Computed values

transition-state theory on ωB97M-V//r2SCAN+rVV10 gives the reaction O-[C3H7Cl2Si]* + HfCl4 → O-HfCl3* + [C3H7Cl2Si]Cl* at a full inhibitor layer of trichloro(propyl)silane (bound by Si(nPr)Cl3 + H* → SiC3H7Cl2* + HCl; 2.5 per nm²), less one molecule per cell, on amorphous HfO2 with 6.7 OH per nm² (1.19 nm² cell, gas at 10 Pa) (remark: not checked against measurements; an unconfirmed saddle; one patch of a glass that a learned potential made; with estimated vibrations) a log10[k(250 °C)/s⁻¹] for the adsorbed precursor state reacting of -2.1.